Computed values

ReNa₂I₆ (P-31m) | rVV10 (remark: not the ground state; doubtful) | electron effective mass 0.96 m_e
HgCd₃S₄ (Amm2) | DFT-HSE06 | electron effective mass 0.14 m_e
CaMg2P2O8 (P-3) | BEEF-vdW | electron effective mass 0.53 m_e
Tl₅Br₄I (C2/m) | DFT-PBEsol (remark: doubtful) | electron effective mass 0.29 m_e
Co₂Ge₃O₈ (C2/m) | DFT-r2SCAN (remark: doubtful) | electron effective mass 1.46 m_e
Mg2Zn8Se2Te3S5 (Pm) | DFT (LDA) | electron effective mass 0.13 m_e
LaNa₂SbS₄ (P2/m) | DFT (LDA) (remark: doubtful) | electron effective mass 0.29 m_e
Pb₂SiGeO₆ (Fm-3m) | DFT-HSE06 | electron effective mass 0.25 m_e
GaAlZn₄Ag₂Se₈ (Amm2) | DFT-r2SCAN | electron effective mass 0.13 m_e
Li₃PSSe₃ (Cm) | vdW-DF-cx (remark: doubtful) | electron effective mass 1.07 m_e
NaSbS₂ (C2/m) | LAK | electron effective mass 0.30 m_e
TiHf₃S₄Se₄ (Cm) | r2SCAN+D3(BJ) | electron effective mass 0.69 m_e
Os₂RuP₁₂ (P-1) | DFT-PBEsol | electron effective mass 0.50 m_e
Mg₆STe₄Se (C2) | DFT-PBEsol (remark: doubtful) | electron effective mass 0.24 m_e
PtKRbTe₂ (Imm2) | DFT-r2SCAN (remark: doubtful) | electron effective mass 0.43 m_e
Pb₂CsF₅ (I4/mmm) | r2SCAN+rVV10 | electron effective mass 0.42 m_e